[r²SCAN] HfFe4Sb [F-43m]: reflectance at 450 nm = 55 %, reflectance at 550 nm = 60 %, reflectance at 633 nm = 56 %, reflectance at 650 nm = 57 %
[r²SCAN] NbMoCo6 [P-6m2]: reflectance at 450 nm = 68 %, reflectance at 550 nm = 67 %, reflectance at 633 nm = 65 %, reflectance at 650 nm = 65 %
[r²SCAN] La4IrPd2 [C2/m]: reflectance at 450 nm = 42 %, reflectance at 550 nm = 48 %, reflectance at 633 nm = 50 %, reflectance at 650 nm = 51 %
[r²SCAN] hexagonal LaYPd4Ga2 [P-6m2]: reflectance at 450 nm = 38 %, reflectance at 550 nm = 34 %, reflectance at 633 nm = 61 %, reflectance at 650 nm = 64 %
[r²SCAN] Sr2LaNi4Ga2 [C2/m]: reflectance at 450 nm = 51 %, reflectance at 550 nm = 52 %, reflectance at 633 nm = 54 %, reflectance at 650 nm = 55 %
[r²SCAN] YPd3 [I4/mmm]: reflectance at 450 nm = 51 %, reflectance at 550 nm = 50 %, reflectance at 633 nm = 49 %, reflectance at 650 nm = 48 %
[r²SCAN] YAl4 [Imma]: reflectance at 450 nm = 68 %, reflectance at 550 nm = 66 %, reflectance at 633 nm = 67 %, reflectance at 650 nm = 67 %
[r²SCAN] orthorhombic ordered BaIn0.5Al0.5 [Imm2]: reflectance at 450 nm = 45 %, reflectance at 550 nm = 48 %, reflectance at 633 nm = 48 %, reflectance at 650 nm = 48 %
[r²SCAN] tetragonal La2Ir4ZnAs3 [P-4m2]: reflectance at 450 nm = 47 %, reflectance at 550 nm = 47 %, reflectance at 633 nm = 48 %, reflectance at 650 nm = 49 %
[r²SCAN] cubic WCr4Ir [F-43m]: reflectance at 450 nm = 61 %, reflectance at 550 nm = 68 %, reflectance at 633 nm = 69 %, reflectance at 650 nm = 69 %
[r²SCAN] tetragonal HfFeCoSi2 [I-4m2]: reflectance at 450 nm = 42 %, reflectance at 550 nm = 43 %, reflectance at 633 nm = 47 %, reflectance at 650 nm = 46 %
[r²SCAN] monoclinic ordered RhGe0.75Si0.25 [Pm]: reflectance at 450 nm = 49 %, reflectance at 550 nm = 50 %, reflectance at 633 nm = 47 %, reflectance at 650 nm = 47 %
[r²SCAN] tetragonal Sr2MgAg [P4/mmm]: reflectance at 450 nm = 59 %, reflectance at 550 nm = 49 %, reflectance at 633 nm = 41 %, reflectance at 650 nm = 41 %
[r²SCAN] orthorhombic YCuZn [Pnma]: reflectance at 450 nm = 45 %, reflectance at 550 nm = 59 %, reflectance at 633 nm = 68 %, reflectance at 650 nm = 69 %
[r²SCAN] orthorhombic Sr3Ni6Sb4As2 [Immm]: reflectance at 450 nm = 34 %, reflectance at 550 nm = 48 %, reflectance at 633 nm = 55 %, reflectance at 650 nm = 56 %
[r²SCAN] CaCu6Ga2 [P4/mmm]: reflectance at 450 nm = 61 %, reflectance at 550 nm = 70 %, reflectance at 633 nm = 73 %, reflectance at 650 nm = 74 %
[r2SCAN+rVV10] tetragonal Ba2RhBiN [P4/mmm]: reflectance at 450 nm = 37 %, reflectance at 550 nm = 46 %, reflectance at 633 nm = 46 %, reflectance at 650 nm = 46 %
[r2SCAN+rVV10] rhombohedral HgTaS2 [R-3m]: reflectance at 450 nm = 35 %, reflectance at 550 nm = 40 %, reflectance at 633 nm = 49 %, reflectance at 650 nm = 49 %
[r²SCAN] orthorhombic Fe3Si (triiron silicide) [Immm]: reflectance at 450 nm = 51 %, reflectance at 550 nm = 54 %, reflectance at 633 nm = 56 %, reflectance at 650 nm = 57 %
[r²SCAN] Mn3Sn2Ge [P6/mmm]: reflectance at 450 nm = 47 %, reflectance at 550 nm = 54 %, reflectance at 633 nm = 56 %, reflectance at 650 nm = 56 %
[r²SCAN] orthorhombic ScNb2C3 [Pnma]: reflectance at 450 nm = 43 %, reflectance at 550 nm = 41 %, reflectance at 633 nm = 41 %, reflectance at 650 nm = 41 %
[r²SCAN] CaMg2AgIn4 [R-3m]: reflectance at 450 nm = 73 %, reflectance at 550 nm = 73 %, reflectance at 633 nm = 78 %, reflectance at 650 nm = 78 %
[r²SCAN] rhombohedral Y4Ru2Zn [R-3m]: reflectance at 450 nm = 50 %, reflectance at 550 nm = 53 %, reflectance at 633 nm = 55 %, reflectance at 650 nm = 54 %
[r²SCAN] TaMo2 [I4/mmm]: reflectance at 450 nm = 59 %, reflectance at 550 nm = 54 %, reflectance at 633 nm = 57 %, reflectance at 650 nm = 58 %
[r²SCAN] Zr2IrGe2 [C2/m]: reflectance at 450 nm = 49 %, reflectance at 550 nm = 51 %, reflectance at 633 nm = 51 %, reflectance at 650 nm = 51 %
[r²SCAN] monoclinic YGaAl [C2/m]: reflectance at 450 nm = 54 %, reflectance at 550 nm = 53 %, reflectance at 633 nm = 48 %, reflectance at 650 nm = 48 %
[r²SCAN] tetragonal Zn2InGa2 [I4/mmm]: reflectance at 450 nm = 85 %, reflectance at 550 nm = 85 %, reflectance at 633 nm = 85 %, reflectance at 650 nm = 84 %
[r²SCAN] monoclinic Ca2NiGe2 [C2/m]: reflectance at 450 nm = 43 %, reflectance at 550 nm = 48 %, reflectance at 633 nm = 45 %, reflectance at 650 nm = 45 %
[r²SCAN] tetragonal Ba2Pt4SnGe3 [P-4m2]: reflectance at 450 nm = 47 %, reflectance at 550 nm = 60 %, reflectance at 633 nm = 60 %, reflectance at 650 nm = 60 %
[r²SCAN] monoclinic Mg2MnNbN4 [P2/m]: reflectance at 450 nm = 35 %, reflectance at 550 nm = 30 %, reflectance at 633 nm = 27 %, reflectance at 650 nm = 27 %
[r²SCAN] hexagonal YRh3Ge2 [P63/mmc]: reflectance at 450 nm = 43 %, reflectance at 550 nm = 47 %, reflectance at 633 nm = 49 %, reflectance at 650 nm = 49 %
[r²SCAN] monoclinic RhPd3Sb2 [C2/m]: reflectance at 450 nm = 59 %, reflectance at 550 nm = 62 %, reflectance at 633 nm = 62 %, reflectance at 650 nm = 62 %